DFT results

co-substituted layered hexagonal AlN (no buckling allowed) with Ca at a cation fraction of 8.33% and O at an anion fraction of 8.33%, cell and ions relaxed to zero stress, single Al₄₄Ca₄N₄₄O₄ SQS cell by r2SCAN+rVV10 → cell volume per cation 20.35 Å^3, lattice constant ratio (c/a) 1.273
w-GaN:Lu with Lu at 8.33% of cation sites, (0001) film, -2% biaxial strain, one Ga₄₄Lu₄N₄₈ SQS by r2SCAN+rVV10 → cell volume per cation 22.74 Å^3, lattice constant ratio (c/a) 1.670, average internal structural parameter u 0.3727, mean of the two in-plane normal stresses (positive in tension) -8.5 GPa
Pca2₁ Hf₀.₅Zr₀.₅O₂ with 6.25% La on cation sites, compensated by vacancies on 1.56% of O sites, (111) film, -2% biaxial strain, one Hf₁₅Zr₁₅La₂O₆₃ SQS by r2SCAN+rVV10 → cell volume per cation 33.49 Å^3, mean polar displacement of the anions from their fluorite sites 0.282 Å, mean of the two in-plane normal stresses (positive in tension) -7.5 GPa
Pca2₁ HfO₂ with 6.25% Y on cation sites, compensated by vacancies on 1.56% of O sites, (001) film, +1% biaxial strain, one Hf₃₀Y₂O₆₃ SQS by r2SCAN+rVV10 → cell volume per cation 33.95 Å^3, mean polar displacement of the anions from their fluorite sites 0.264 Å, mean of the two in-plane normal stresses (positive in tension) 4.5 GPa
P21/c monoclinic phase of HfO₂ with Mg dopants at 3.12% of cation sites and charge-neutralizing O vacancies at 1.56% of sites, coherent with the (111) plane of the polar phase at +3% biaxial strain, in its own most stable orientation, one SQS supercell (Hf₃₁MgO₆₃) by r2SCAN+rVV10 → cell volume per cation 33.60 Å^3, mean of the two in-plane normal stresses (positive in tension) 0.8 GPa
antipolar orthorhombic (Pbca) Hf0.5Zr0.5O2 with Er on 6.25% of the cation sites and compensating vacancies on 1.56% of the O sites, stress-free, one quasi-random Hf15Zr15Er2O63 cell by r2SCAN+rVV10 → cell volume per cation 33.61 Å^3
polar orthorhombic (Pca21) ZrO2 with Yb on 6.25% of the cation sites and compensating vacancies on 1.56% of the O sites, stress-free, one quasi-random Zr30Yb2O63 cell, uniform polarization reversal through the tetragonal structure by r2SCAN+rVV10 (remark: 4f levels left out) → transition-state volume per cation 34.14 Å^3, calculated band gap Eg (at the transition state) 4.13 eV
Ce-doped monoclinic Hf₀.₅Zr₀.₅O₂ (P21/c) with 6.25% of cation sites substituted, coherent with the (111) plane of the polar phase at +3% biaxial strain, in its own most stable orientation, one SQS supercell (Hf₁₅Zr₁₅Ce₂O₆₄) by r2SCAN+rVV10 → cell volume per cation 34.49 Å^3, mean of the two in-plane normal stresses (positive in tension) 1.0 GPa